First-principles data

SiC (silicon carbide) (#186), struck Si lattice atom, 4H polytype, on one of the polytype's inequivalent sites, bonded to 4 C, 192-atom cell at 0 K, kicked about 3° off the line of one of its bonds, towards that neighbour, 3° from pointing at a bonded neighbour, 109° from the c axis, on a line that passes 0.1 Å from the C atom 1.9 Å ahead, one trajectory after a recoil of 22.6 eV; HSE06 on r2SCAN geometries (remark: not checked against measurements); total formation energy of the relaxed residual defects 6.42 eV
Al2O3 (aluminium oxide), struck O lattice atom, corundum structure, bonded to 4 Al, 190-atom cell at 0 K, kicked about 3° off [0001], 49° from pointing at a bonded neighbour, on a line that passes 0.3 Å from the O atom 4.3 Å ahead, one trajectory after a recoil of 35.7 eV; DFT (r2SCAN) (remark: not checked against measurements); total formation energy of the relaxed residual defects 11.46 eV